MgAlGaHfO6 (R3) / RPA@r²SCAN / formation energy referenced to the R3 phases of MgGa2HfO6 and MgAl2HfO6 3.783 meV/atom